DFT results

harmonic transition-state theory on RPBE//rev-vdW-DF2 gives the reaction Ru(dmbd)(CO)2* → Ru(dmbd)(CO)* + CO* on Ru(10-11) (dmbd: 2,3-dimethylbutadiene) a log10 of the forward rate constant in s⁻¹ (200 °C) of 12.9, a log10 of the forward rate constant in s⁻¹ (300 °C) of 13.0, a log10 of the forward rate constant in s⁻¹ (400 °C) of 13.1 and a log10 of the backward rate constant in s⁻¹ (300 °C, per site at unit coverages) of 9.6.